Computed values

compound, space group, case, theory, remark, result
Ga3PAs2, "Imm2, orthorhombic", at the lattice parameters of In3PAs2, LDA, -, mean distance to the nearest neighbour 2.549 Å; mean distance from the Ga site to its 4 nearest neighbours 2.585 Å
Ga2STe2, -, two-dimensional crystal, PBEsol, -, mean distance to the nearest neighbour 2.613 Å; height between the outermost atoms 6.514 Å; lattice constant a 3.772 Å; mean distance from the Ga site to its first shell of neighbours 2.653 Å
Ga4PSb3, "Pmm2, orthorhombic", at the lattice parameters of In4PSb3, PBEsol, -, mean distance to the nearest neighbour 2.672 Å; mean distance from the Ga site to its 4 nearest neighbours 2.757 Å
GeSnSe4, "P-3m1, trigonal", at the lattice parameters of TaSnSe4, PBE+D3(BJ), -, mean distance to the nearest neighbour 2.635 Å; mean distance from the Ge site to its 6 nearest neighbours 2.586 Å
WMoTe4, "Pm, monoclinic", strained +1.5% in shear between [010] and [001], rVV10, -, mean distance to the nearest neighbour 2.784 Å; shortest distance from Mo to its first shell of neighbours 2.739 Å; longest distance from Mo to its first shell of neighbours 2.907 Å
CsBrF6, "R-3, rhombohedral", "under uniaxial strain of -2.25% in the [0001] direction, other dimensions fixed", PBEsol, -, mean distance to the nearest neighbour 2.038 Å; shortest distance from Cs to its first shell of neighbours 3.138 Å; longest distance from Cs to its first shell of neighbours 3.191 Å
B3AlP2Sb2, "Amm2, orthorhombic", strained +3.6% in shear between [100] and [010], r²SCAN, -, mean distance to the nearest neighbour 2.131 Å; shortest distance from Al to its first shell of neighbours 2.302 Å; longest distance from Al to its first shell of neighbours 2.515 Å
CoCl2, -, "two-dimensional crystal, strained +2.4% along both in-plane axes", PBE, -, mean distance to the nearest neighbour 2.463 Å; height between the outermost atoms 2.575 Å; shortest distance from Cl to its first shell of neighbours 2.463 Å; longest distance from Cl to its first shell of neighbours 2.463 Å
SrIrCd4, Pmma, "+3% biaxial strain in the (001) plane, other dimensions held", PBEsol, -, mean distance to the nearest neighbour 2.814 Å; shortest distance from Cd to its first shell of neighbours 2.664 Å; longest distance from Cd to its first shell of neighbours 3.643 Å
MnFePd3Pt3, P2/m, on the lattice of MnFePd3Ni3, PBEsol, -, mean distance to the nearest neighbour 2.583 Å; mean distance from the Pt site to its 12 nearest neighbours 2.607 Å
Cd3Se2Te, "P3m1, trigonal", strained +1.2% in shear between [1-100] and [11-20], PBE, -, mean distance to the nearest neighbour 2.712 Å; shortest distance from Te to its first shell of neighbours 2.816 Å; longest distance from Te to its first shell of neighbours 2.866 Å
rhombohedral Sb, "R-3m, rhombohedral", "+2.25% equibiaxial strain in (0001), other strain components zero", PBEsol, -, mean distance to the nearest neighbour 2.961 Å; shortest distance from Sb to its first shell of neighbours 2.961 Å; longest distance from Sb to its first shell of neighbours 3.357 Å
NbOSe, -, two-dimensional crystal, LDA, -, mean distance to the nearest neighbour 2.228 Å; height between the outermost atoms 2.768 Å; lattice constant a 3.154 Å; mean distance from the O site to its 3 nearest neighbours 2.058 Å
K2SbNbO6, "Pm, monoclinic", strained +1.5% in shear between [100] and [010], r²SCAN, -, mean distance to the nearest neighbour 2.115 Å; shortest distance from Sb to its first shell of neighbours 1.977 Å; longest distance from Sb to its first shell of neighbours 2.004 Å
ScNi6C2Te2, Pm, "+2.4% biaxial strain in the (100) plane, other dimensions held", PBEsol, -, mean distance to the nearest neighbour 2.021 Å; shortest distance from C to its first shell of neighbours 1.806 Å; longest distance from C to its first shell of neighbours 2.016 Å
GeS2, "Ibam, orthorhombic", at the lattice parameters of SiS2, r2SCAN+D3(BJ), -, mean distance to the nearest neighbour 2.208 Å; mean distance from the Ge site to its 4 nearest neighbours 2.208 Å
GeBi2Te4, -, "two-dimensional crystal, strained -0.5% along both in-plane axes", PBEsol, -, mean distance to the nearest neighbour 2.992 Å; height between the outermost atoms 11.16 Å; shortest distance from Bi to its first shell of neighbours 3.019 Å; longest distance from Bi to its first shell of neighbours 3.217 Å
SnS2, -, two-dimensional crystal, LDA, -, mean distance to the nearest neighbour 2.592 Å; height between the outermost atoms 3.194 Å; lattice constant a 3.537 Å; mean distance from the Sn site to its 6 nearest neighbours 2.592 Å
GaAl7P8, "R3m, rhombohedral", "+2% equibiaxial strain in (11-20), other strain components zero", PBEsol, -, mean distance to the nearest neighbour 2.392 Å; shortest distance from Al to its first shell of neighbours 2.390 Å; longest distance from Al to its first shell of neighbours 2.409 Å
CoNi3SiGe3, Pm, +2.25% shear strain between [100] and [010], PBEsol, -, mean distance to the nearest neighbour 2.301 Å; shortest distance from Co to its first shell of neighbours 2.302 Å; longest distance from Co to its first shell of neighbours 2.793 Å
Al5Ga3Te4Se4, -, "two-dimensional crystal, strained +0.8% along both in-plane axes", PBEsol, -, mean distance to the nearest neighbour 2.527 Å; height between the outermost atoms 4.955 Å; shortest distance from Al to its first shell of neighbours 2.482 Å; longest distance from Al to its first shell of neighbours 2.637 Å
Bi2BrICl4, -, "two-dimensional crystal, strained +1.5% along both in-plane axes", PBEsol, -, mean distance to the nearest neighbour 2.771 Å; height between the outermost atoms 3.595 Å; shortest distance from Bi to its first shell of neighbours 2.697 Å; longest distance from Bi to its first shell of neighbours 3.066 Å
Sn3Ge4Si3, "Cm, monoclinic", "+3% equibiaxial strain in (11-20), other strain components zero", r²SCAN, -, mean distance to the nearest neighbour 2.536 Å; shortest distance from Sn to its first shell of neighbours 2.624 Å; longest distance from Sn to its first shell of neighbours 2.729 Å
VReS3Se, "P3m1, trigonal", at the lattice parameters of MoReS3Se, PBE+D3(BJ), -, mean distance to the nearest neighbour 2.389 Å; mean distance from the V site to its 6 nearest neighbours 2.410 Å
TaNbO5, "Pmn21, orthorhombic", "+3% equibiaxial strain in (001), other strain components zero", PBEsol, -, mean distance to the nearest neighbour 1.887 Å; shortest distance from O to its first shell of neighbours 1.782 Å; longest distance from O to its first shell of neighbours 2.219 Å
CaAl2ZrO6, "P4/mmm, tetragonal", at the lattice parameters of SrAl2ZrO6, PBEsol, -, mean distance to the nearest neighbour 1.978 Å; mean distance from the Ca site to its 12 nearest neighbours 2.703 Å
MgSiP2, Pna21, on the lattice of MgSiAs2, PBEsol, -, mean distance to the nearest neighbour 2.388 Å; mean distance from the P site to its 4 nearest neighbours 2.493 Å
Sr2ZnS3, "Pnma, orthorhombic", "+2.4% equibiaxial strain in (001), other strain components zero", PBE, -, mean distance to the nearest neighbour 2.595 Å; shortest distance from S to its first shell of neighbours 2.340 Å; longest distance from S to its first shell of neighbours 2.467 Å
Mn2PtNi, "Pmmm, orthorhombic", "+1.5% equibiaxial strain in (001), other strain components zero", LDA, doubtful, mean distance to the nearest neighbour 2.271 Å; shortest distance from Pt to its first shell of neighbours 2.487 Å; longest distance from Pt to its first shell of neighbours 2.668 Å
Ag2TaNbO6, "R3, rhombohedral", "+3% equibiaxial strain in (0001), other strain components zero", PBEsol, -, mean distance to the nearest neighbour 2.030 Å; shortest distance from Ag to its first shell of neighbours 2.489 Å; longest distance from Ag to its first shell of neighbours 2.507 Å
Pb2ZrSnO6, Pmm2, on the lattice of Pb2TiSnO6, PBEsol, -, mean distance to the nearest neighbour 2.091 Å; mean distance from the Zr site to its 5 nearest neighbours 2.012 Å
MoRu, "R-3m, rhombohedral", at the lattice parameters of TaRu, PBEsol, -, mean distance to the nearest neighbour 2.722 Å; mean distance from the Mo site to its 12 nearest neighbours 2.818 Å